{"formula": "reactant complex of the gas-phase ligand exchange Al(CH3)2Cl + Al(N(CH3)2)3 → Al(N(CH3)2)(CH3)Cl + Al(N(CH3)2)2(CH3)", "case": "multiplicity = 1", "xc": "ωB97M-V//ωB97X-D3(BJ)", "remark": "not checked against measurements", "relative enthalpy ΔH at 298 K (isolated reactants taken as zero) [kJ/mol]": -179.3}
{"formula": "the reactant complex of the gas-phase protolysis Ta(NH2)3I2 + NH3 → Ta(NH2)4I + HI", "case": "singlet", "xc": "PW6B95-D3(BJ)//ωB97X-D3(BJ)", "remark": "not checked against measurements", "relative enthalpy ΔH at 298 K (isolated reactants taken as zero) [kJ/mol]": -89.6}
{"formula": "the reactant complex of the gas-phase ligand exchange ScBr3 + SiCl4 → ScBr2Cl + SiBrCl3", "case": "singlet", "xc": "ωB97M-V//ωB97X-D3(BJ)", "remark": "not checked against measurements", "relative enthalpy ΔH at 298 K (isolated reactants taken as zero) [kJ/mol]": -52.5}
{"formula": "the reactant complex of the gas-phase abstraction Ni(tmeda)Cl2 + O → Ni(CH3N(CH2)CH2CH2N(CH3)CH3)Cl2 + OH", "case": "triplet; tmeda: tetramethylethylenediamine", "xc": "PW6B95-D3(BJ)//ωB97X-D3(BJ)", "remark": "not checked against measurements; spin-contaminated", "relative enthalpy ΔH at 298 K (isolated reactants taken as zero) [kJ/mol]": -84.4}
{"formula": "pre-reaction complex of the gas-phase protolysis Ti(CH3)Cl3 + CH3CH(CH3)OH → Ti(CH3CH(CH3)O)Cl3 + CH4", "case": "multiplicity = 1", "xc": "ωB97M-V//ωB97X-D3(BJ)", "remark": "not checked against measurements", "relative enthalpy ΔH at 298 K (isolated reactants taken as zero) [kJ/mol]": -52.3}
{"formula": "prereaction complex for the ligand exchange ReCl5(g) + SiH2I2(g) → ReCl4I(g) + SiH2ClI(g)", "case": "multiplicity = 3", "xc": "ωB97M-V//ωB97X-D3(BJ) (ωB97X-V for some structures)", "remark": "not checked against measurements; strong spin-orbit coupling is left out", "relative enthalpy ΔH at 298 K (isolated reactants taken as zero) [kJ/mol]": -12.7}
{"formula": "entrance complex for the AlH(CH2)(CH3) + HBr abstraction channel of the gas-phase Br + AlH(CH3)2 reaction", "case": "total electron spin 1/2", "xc": "ωB97M-V//ωB97X-D3(BJ)", "remark": "not checked against measurements", "relative enthalpy ΔH at 298 K (isolated reactants taken as zero) [kJ/mol]": -117.3}
{"formula": "prereaction complex for the ligand exchange IrHF5(g) + AlH3(g) → IrH2F4(g) + AlH2F(g)", "case": "spin quartet", "xc": "r2SCAN-D4//ωB97X-D3(BJ)", "remark": "not checked against measurements; strong spin-orbit coupling is left out", "relative enthalpy ΔH at 298 K (isolated reactants taken as zero) [kJ/mol]": -256.3}
{"formula": "reactant complex of the gas-phase silylation Hf(N(CH3)2)4 + SiH2Cl2 → Hf(N(CH3)2)3(SiHCl2) + HN(CH3)2", "case": "multiplicity = 1", "xc": "PBE0-D3(BJ)//ωB97X-D3(BJ)", "remark": "not checked against measurements", "relative enthalpy ΔH at 298 K (isolated reactants taken as zero) [kJ/mol]": -55.5}
{"formula": "the product complex of the gas-phase abstraction Zn(CH3)2 + NH2 → Zn(CH2)(CH3) + NH3", "case": "doublet", "xc": "r2SCAN-D4//ωB97X-D3(BJ)", "remark": "not checked against measurements", "relative enthalpy ΔH at 298 K (isolated reactants taken as zero) [kJ/mol]": -65.3}
{"formula": "the reactant complex of the gas-phase oxidative addition Rh(hfac)(CO) + HI → RhH(hfac)I(CO)", "case": "singlet; hfac: hexafluoroacetylacetonate", "xc": "PW6B95-D3(BJ)//ωB97X-D3(BJ)", "remark": "not checked against measurements", "relative enthalpy ΔH at 298 K (isolated reactants taken as zero) [kJ/mol]": -100.8}
{"formula": "an intermediate of the gas-phase ligand exchange Rh(CH2CHCH2)3 + TiCl4 → Rh(CH2CHCH2)2Cl + Ti(CH2CHCH2)Cl3", "case": "singlet, with both the old and the new bonds", "xc": "PW6B95-D3(BJ)//ωB97X-D3(BJ)", "remark": "not checked against measurements", "relative enthalpy ΔH at 298 K (isolated reactants taken as zero) [kJ/mol]": -7.3}
{"formula": "prereaction complex for the ligand exchange HfH3F(g) + BH3(g) → HfH4(g) + BH2F(g)", "case": "multiplicity = 1", "xc": "PW6B95-D3(BJ)//ωB97X-D3(BJ)", "remark": "not checked against measurements", "relative enthalpy ΔH at 298 K (isolated reactants taken as zero) [kJ/mol]": -242.7}
{"formula": "the reactant complex of the gas-phase protolysis Nb(OH)2F3 + H2O → Nb(OH)3F2 + HF", "case": "singlet", "xc": "PBE0-D3(BJ)//ωB97X-D3(BJ)", "remark": "not checked against measurements", "relative enthalpy ΔH at 298 K (isolated reactants taken as zero) [kJ/mol]": -59.2}
{"formula": "product complex of the gas-phase reaction Hf(MeCp)2(CH3)2 + Si(NH2)4 → Hf(MeCp)(CH3)2(NH2) + Si(NH2)3(cyclo[C(CH3)CHCHCHCH])", "case": "singlet; second reactant: a molecular model of an amino group; surface modeled: silicon nitride", "xc": "r2SCAN-D4//ωB97X-D3(BJ)", "remark": "not checked against measurements", "relative enthalpy ΔH at 298 K (isolated reactants taken as zero) [kJ/mol]": 83.3}
{"formula": "the product complex of the gas-phase ligand exchange Sc(MeCp)3 + AlCl3 → Sc(MeCp)2Cl + Al(MeCp)Cl2", "case": "singlet", "xc": "r2SCAN-D4//ωB97X-D3(BJ)", "remark": "not checked against measurements", "relative enthalpy ΔH at 298 K (isolated reactants taken as zero) [kJ/mol]": -177.4}
{"formula": "post-reaction complex of the gas-phase protolysis Ti(N(CH3)2)4 + HI → Ti(N(CH3)2)3I + HN(CH3)2", "case": "multiplicity = 1", "xc": "PBE0-D3(BJ)//ωB97X-D3(BJ)", "remark": "not checked against measurements", "relative enthalpy ΔH at 298 K (isolated reactants taken as zero) [kJ/mol]": -136.3}
{"formula": "the product complex of the gas-phase ligand exchange Al(C2H5)Cl2 + Zn(C2H5)2 → Al(C2H5)2Cl + Zn(C2H5)Cl", "case": "singlet", "xc": "PBE0-D3(BJ)//ωB97X-D3(BJ)", "remark": "not checked against measurements", "relative enthalpy ΔH at 298 K (isolated reactants taken as zero) [kJ/mol]": -119.0}
{"formula": "reactant complex of the gas-phase oxidative addition Ru(tmm)(CO)2 + SiHCl3 → RuH(SiCl3)(tmm)(CO)2", "case": "singlet; tmm: trimethylenemethane", "xc": "ωB97M-V//ωB97X-D3(BJ)", "remark": "not checked against measurements", "relative enthalpy ΔH at 298 K (isolated reactants taken as zero) [kJ/mol]": -60.7}
{"formula": "intermediate minimum on the potential energy surface for the gas-phase ligand exchange Ti(CH3)Cl3 + Al(C2H5)3 → Ti(C2H5)(CH3)Cl2 + Al(C2H5)2Cl", "case": "singlet state, old and new bonds both present", "xc": "r2SCAN-D4//ωB97X-D3(BJ)", "remark": "not checked against measurements", "relative enthalpy ΔH at 298 K (isolated reactants taken as zero) [kJ/mol]": -41.4}
{"formula": "reactant complex of the gas-phase reaction CoCp2 + Si(OH)3(Si(OH)3) → Co(Si(OH)3)Cp + Si(OH)3(cyclo[CHCHCHCHCH])", "case": "doublet; second reactant: a molecular model of an oxygen vacancy, which is an Si-Si bond; surface modeled: silica", "xc": "ωB97M-V//ωB97X-D3(BJ)", "remark": "not checked against measurements", "relative enthalpy ΔH at 298 K (isolated reactants taken as zero) [kJ/mol]": -27.0}
{"formula": "gas-phase TaHCl4 + AlH3 ligand-exchange product complex before dissociation into TaH2Cl3 and AlH2Cl", "case": "multiplicity = 1", "xc": "r2SCAN-D4//ωB97X-D3(BJ)", "remark": "not checked against measurements", "relative enthalpy ΔH at 298 K (isolated reactants taken as zero) [kJ/mol]": -157.0}
{"formula": "product complex of the gas-phase reaction Hf(MeCp)2(CH3)2 + Si(OH)(CH3)(OSiH3)2 → Hf(OSi(CH3)(OSiH3)2)(MeCp)(CH3)2 + MeCpH", "case": "singlet; second reactant: a molecular model of a silanol beside a methyl; surface modeled: a low-k organosilicate; MeCpH: 1-methylcyclopentadiene", "xc": "r2SCAN-D4//ωB97X-D3(BJ)", "remark": "not checked against measurements", "relative enthalpy ΔH at 298 K (isolated reactants taken as zero) [kJ/mol]": -46.6}
{"formula": "prereaction complex for the ligand exchange SiH2I2(g) + AlI3(g) → SiHI3(g) + AlHI2(g)", "case": "multiplicity = 1", "xc": "PW6B95-D3(BJ)//ωB97X-D3(BJ)", "remark": "not checked against measurements", "relative enthalpy ΔH at 298 K (isolated reactants taken as zero) [kJ/mol]": -48.2}